Simulation summary

Task: estimate the r2SCAN+rVV10 result for a free-standing ZrO2 slab (parent phase: monoclinic P21/c, orientation: (001), cation layers: 6) (each face with 2 O exchanged for NH per 27 Å²) (remark: not checked against measurements).
Answer: in-plane surface stress τ in the direction of the 5.13 Å cell vector (positive in tension) -1.35 N/m, surface stress in the in-plane direction orthogonal to the 5.13 Å edge of the surface cell (positive values tensile) 1.94 N/m and absolute in-plane shear surface stress parallel to the 5.13 Å cell edge 3.44 N/m